Computed values

MgBa2F6 (I4/mmm), +1.5% [001]/[100] shear strain / PBEsol / energy difference ΔE with respect to the unstrained lattice: 0.370 meV/atom / shear component of the stress tensor: 0.546 GPa